r2SCAN+rVV10 run on rock-salt ThGe(100)/tetragonal copper dialuminide (211) junction finished: work of separation per unit area = 2.07 J/m^2, d_min (film–substrate) = 2.34 angstrom, work function difference (ThGe minus CuAl2) = -0.379 eV
r2SCAN+rVV10 run on body-centered cubic sodium(110)/tetragonal RuIn3(101) junction finished: d_min (film–substrate) = 3.04 angstrom, dipole potential step across the interface = -1.44 eV
r2SCAN+rVV10 with HSE06 band edges run on body-centered cubic tungsten(110)/t-ZrO2(100) (remark: this method failed a lab check: a barrier's change between two metals on one substrate) finished: Schottky barrier Φn = 1.31 eV, Schottky barrier Φp = 4.38 eV
r2SCAN+rVV10 run on monoclinic vanadium pentoxide (001)/cubic hafnium oxide (111) junction finished: work of separation per unit area = 0.469 J/m^2, d_min (film–substrate) = 2.30 angstrom, dipole potential step across the interface = 0.115 eV
r2SCAN+rVV10 run on double perovskite tricalcium tungstate (010)/rhombohedral BiAlO3(11-20) junction, lattice match 2 finished: d_min (film–substrate) = 1.83 angstrom
r2SCAN+rVV10 run on hexagonal Nb3Se4(10-10)/body-centered cubic molybdenum(100) junction finished: work of separation per unit area = 2.47 J/m^2, d_min (film–substrate) = 2.47 angstrom, work function difference (Nb3Se4 minus Mo) = -0.510 eV
r2SCAN+rVV10 run on matlockite-type barium hydride bromide (001)/wurtzite-kesterite Ag2ZnSiS4(010) junction finished: work of separation per unit area = 0.307 J/m^2, d_min (film–substrate) = 2.56 angstrom, dipole potential step across the interface = -0.532 eV
r2SCAN+rVV10 run on orthorhombic V3B4(001)/rhombohedral RbLuS2(0001) junction, lattice match 3 finished: d_min (film–substrate) = 3.56 angstrom, dipole potential step across the interface = 2.45 eV
r2SCAN+rVV10 run on cubic aluminum phosphide (110)/tetragonal Ba2ZnN2(001) junction finished: work of separation per unit area = 0.831 J/m^2, d_min (film–substrate) = 1.80 angstrom, dipole potential step across the interface = 2.58 eV
r2SCAN+rVV10 run on cubic carbon(111)/orthorhombic strontium hydride (001) junction, lattice match 3 finished: d_min (film–substrate) = 1.10 angstrom
r2SCAN+rVV10 run on t-HfO2(100)/bixbyite dysprosium oxide (110) junction finished: work of separation per unit area = 3.31 J/m^2, d_min (film–substrate) = 2.08 angstrom, dipole potential step across the interface = 1.17 eV
HSE06 + spin-orbit coupling run on junction between Sn0.0625Ge0.9375 and Ga0.875In0.125As on GaAs(110) finished: VBO (Sn0.0625Ge0.9375 − Ga0.875In0.125As) = 0.638 eV, computed bandgap of Sn0.0625Ge0.9375 = 0.483 eV, computed bandgap of Ga0.875In0.125As = 1.11 eV
r²SCAN run on AgIn(SeO4)2 in C2/m finished: adhesion work on the Ag(111) surface (r2SCAN meta-GGA) = 0.62 J/m^2, interface energy γ_int with the (111) face of silver from r²SCAN = 0.63 J/m^2, r2SCAN wetting ratio with Ag(111) = 0.34
r2SCAN+rVV10 run on Fm-3m CaS(100) on R-3m RbLuO2(0001) finished: work of separation per unit area = 0.176 J/m^2, d_min (film–substrate) = 3.78 angstrom, dipole potential step across the interface = 0.579 eV
r²SCAN run on orthorhombic perovskite lanthanum indate finished: adhesion work on the Ag(001) surface (r2SCAN meta-GGA) = 0.65 J/m^2
r2SCAN+rVV10 run on tetragonal tin(100)/cubic holmium monotelluride (100) junction finished: work of separation per unit area = 1.47 J/m^2, d_min (film–substrate) = 3.18 angstrom, work function difference (Sn minus HoTe) = 0.694 eV
r²SCAN run on tungsten aluminum germanide (WAlGe) in P3_212, No. 153, partner: Zn(0001) finished: adhesion work on the Zn(0001) surface (r2SCAN meta-GGA) = 2.29 J/m^2
r²SCAN run on titanium niobium carbide (TiNbC2) in R-3m, No. 166 finished: work of adhesion to GaN(10−10) (r2SCAN) = 0.94 J/m^2
r2SCAN+rVV10 with HSE06 band edges run on I4/mmm Ba4As2O(001) on Fd-3m Si(100) finished: VBO (Ba4As2O − Si) = -0.345 eV, CBO (Ba4As2O − Si) = -0.328 eV
r2SCAN+rVV10 run on tetragonal nickel fluoride (110)/tetragonal CdZnTe2(100) [zincblende (110)] junction, lattice match 4 finished: work of separation per unit area = 0.842 J/m^2, d_min (film–substrate) = 2.30 angstrom, dipole potential step across the interface = 1.23 eV
r2SCAN+rVV10 with HSE06 band edges run on P21/c La2Si2O7(001) on Cmcm TlI(111) finished: VBO (La2Si2O7 − TlI) = -1.85 eV, CBO (La2Si2O7 − TlI) = 2.84 eV
r2SCAN+rVV10 run on orthorhombic ScAlN2(010) [wurtzite (10-10)]/cubic calcium telluride (100) junction finished: work of separation per unit area = 0.892 J/m^2, d_min (film–substrate) = 2.43 angstrom, dipole potential step across the interface = -1.23 eV
r2SCAN+rVV10 with HSE06 band edges run on W0.75Mo0.25Te2/zirconium diselenide bilayer (remark: unreliable, as it has next to no gap; this method failed a lab check: barrier for holes) finished: VBO (ZrSe2 − W0.75Mo0.25Te2) = -1.01 eV
HSE06 + spin-orbit coupling run on junction between indium phosphide and zinc telluride on InAs0.5P0.5(110) (remark: this method failed a lab check: barrier for electrons) finished: CBO (ZnTe − InP) = 1.26 eV